DFT results

Task: estimate the PET-MAD-S 1.6 (machine-learned potential) result for Ge2NbSi2Ti (No. 22).
Answer: G_Hill 106.7 GPa, isotropic Young's modulus in the Voigt–Reuss–Hill (VRH) scheme 254.7 GPa, Poisson's ratio νH in the Hill approximation 0.194, isotropic aggregate VP 6.694 km s⁻¹, vt (polycrystal) 4.126 km s⁻¹ and θD from the mean sound velocity 548.1 K

Q: What does PBEsol give for H6RuSr2 (No. 225) (under biaxial strain of +2% in the (001) plane)?
A: The calculated band-gap energy is 2.1 eV.

Task: estimate the HSE06 result for MnV3Zr2 (No. 166).
Answer: lowest ω_opt(Γ) (< 0 if imaginary) 168.9 cm⁻¹

Task: estimate the HSE06 result for ordered Sn0.125Si0.875 (No. 8) (under biaxial strain of -0.8% in the (001) plane).
Answer: volume per atom 21 A^3/atom

Task: estimate the MACE-MPA-0 (machine-learned potential) result for Cd4SSe2Te3Zn2 (No. 1) (under biaxial strain of +2% in the (100) plane).
Answer: elastic strain energy 5.822 meV atom⁻¹ and average in-plane stress (tensile positive) 1.506 GPa

Task: estimate the HSE06 result for Al3As2Sb (No. 156) (under 2 GPa).
Answer: calculated band-gap energy 1.1 eV

Task: estimate the HSE06 result for GeLi2PbSSe3 (No. 8).
Answer: formation enthalpy -0.8 eV per atom

Task: estimate the HSE06 result for CdLiNaO4Ti (No. 82) (remark: doubtful: it includes the strain energy of another functional's geometry).
Answer: formation energy referenced to the I-4 phases of Na2CdTiO4 and Li2CdTiO4 -0.294 meV atom⁻¹